DFT results

Compound	Space group	Case	Functional	Remark	Result
WSi2	I4/mmm	randomly placed Si atoms on W sites, 3.2 per 100 lattice sites, or 10% of the W sites, atoms at rest, averaged over directions	PBEsol + Kubo-Greenwood	not checked against measurements; the host has few or slow carriers, so it may be off severalfold	residual resistivity 269 μΩ cm; residual resistivity per defect concentration 85 μΩ cm per % of sites
Al3 Nb1	I4/mmm	random distribution of niobium vacancies, D0_22 phase, defects on 12% of Nb sites, or 3.1 per 100 total sites, no lattice vibrations, isotropic average	LDA + Kubo-Greenwood on PBEsol geometries	not checked against measurements; the true value may be far higher, owing to localization; the host has few or slow carriers, so it may be off severalfold	residual resistivity 452 μΩ cm; residual resistivity per defect concentration 140 μΩ cm per % of sites
Al1 Mo3	Pm-3n	randomly distributed O interstitials, defect-to-lattice-site ratio 6.2:100, frozen ions, orientationally averaged	PBEsol + Kubo-Greenwood	not checked against measurements	residual resistivity 103 μΩ cm; residual resistivity per defect concentration 16 μΩ cm per % of sites
Si3 W5	I4/mcm	random distribution of silicon vacancies, mean over directions with stationary atoms, defect-to-lattice-site ratio 6.2:100, or 17% of the silicon positions	r2SCAN + Kubo-Greenwood on PBEsol geometries	not checked against measurements; spin-orbit coupling, which is left out, would probably raise it	residual resistivity 105 μΩ cm; residual resistivity per defect concentration 17 μΩ cm per % of sites
Si2 Ta1	P6_222	randomly distributed O interstitials, defect-to-lattice-site ratio 5.8:100, frozen ions, orientationally averaged	PBEsol + Kubo-Greenwood	not checked against measurements; the interstitials may not be on their most stable site; another site could change it twofold or more	residual resistivity 196 μΩ cm; residual resistivity per defect concentration 34 μΩ cm per % of sites
Al1 Rh1	Pm-3m	random distribution of rhodium vacancies, mean over directions with stationary atoms, defect-to-lattice-site ratio 11.8:100, or 24% of the rhodium positions	LDA + Kubo-Greenwood on PBEsol geometries	not checked against measurements	residual resistivity 99.6 μΩ cm; residual resistivity per defect concentration 8.4 μΩ cm per % of sites
Si1 Ti1	Pnma	random distribution of silicon vacancies, mean over directions with stationary atoms, defect-to-lattice-site ratio 3.1:100, or 6% of the silicon positions	LDA + Kubo-Greenwood on PBEsol geometries	not checked against measurements; may be somewhat high, as the method gives the perfect crystal a resistivity too; the host has few or slow carriers, so it may be off severalfold	residual resistivity 141 μΩ cm; residual resistivity per defect concentration 45 μΩ cm per % of sites
MoSi2	I4/mmm	randomly placed Si vacancies, 12.2 per 100 lattice sites, or 18% of the Si sites, atoms at rest, averaged over directions	PBEsol + Kubo-Greenwood	not checked against measurements; over 15% unsure, as the sampled cells differ; the host has few or slow carriers, so it may be off severalfold; the lattice partly rebuilt itself on relaxing; a cell changed shape, which a film might not allow; not fully relaxed	residual resistivity 246 μΩ cm; residual resistivity per defect concentration 20 μΩ cm per % of sites
Ir65Al35 with an amorphous structure	-	melt-and-quench structure, atoms held fixed	r2SCAN + Kubo-Greenwood on PBEsol geometries	this method missed its lab check on glasses; a learned potential made the glass	residual resistivity 176 μΩ cm
Co1 Si1	P2_13	disorder due to antisite defects, long-range order parameter 0.50, where 1 is ordered and 0 random, begun with parallel moments, atoms at rest, averaged over directions, two spin channels in parallel	PBEsol + Kubo-Greenwood	not checked against measurements; spin mixing could raise it; the true value may be far higher, owing to localization; the lattice partly rebuilt itself on relaxing; a cell changed shape, which a film might not allow; not fully relaxed	residual resistivity 262 μΩ cm
TiN	Fm-3m	randomly placed N vacancies, 12.0 per 100 lattice sites, or 24% of the N sites, atoms at rest, averaged over directions	LDA + Kubo-Greenwood on PBEsol geometries	not checked against measurements	residual resistivity 140 μΩ cm; residual resistivity per defect concentration 12 μΩ cm per % of sites
Ni1 Si1	Pnma	randomly distributed C interstitials, 12.0 defects/100 lattice sites, MLIP-chosen starting site, stationary atoms, direction-averaged	r2SCAN + Kubo-Greenwood on PBEsol geometries	not checked against measurements; the interstitials may not be on their most stable site; another site could change it twofold or more; the lattice partly rebuilt itself on relaxing; a cell changed shape, which a film might not allow	residual resistivity 209 μΩ cm; residual resistivity per defect concentration 17 μΩ cm per % of sites
Ru45Ta30C25 with an amorphous structure	-	melt-and-quench structure, atoms held fixed	r2SCAN + Kubo-Greenwood on PBEsol geometries	this method missed its lab check on glasses; a learned potential made the glass	residual resistivity 189 μΩ cm
Al5 W1	P6_322	disorder due to antisite defects, chemical long-range order -0.01 on a scale from 0 for random to 1 for ordered, stationary atoms, mean over directions	PBEsol + Kubo-Greenwood	not checked against measurements; a cell changed shape, which a film might not allow	residual resistivity 108 μΩ cm
Al1 Ni1	Pm-3m	random distribution of aluminum vacancies, mean over directions with stationary atoms, defect-to-lattice-site ratio 11.8:100, or 24% of the aluminum positions	r2SCAN + Kubo-Greenwood on PBEsol geometries	not checked against measurements; many defects may have changed form on relaxing; not fully relaxed	residual resistivity 54.2 μΩ cm; residual resistivity per defect concentration 4.6 μΩ cm per % of sites
Si2 Ti1	Cmcm	randomly distributed O interstitials, defect-to-lattice-site ratio 6.1:100, frozen ions, orientationally averaged	LDA + Kubo-Greenwood on PBEsol geometries	not checked against measurements	residual resistivity 144 μΩ cm; residual resistivity per defect concentration 24 μΩ cm per % of sites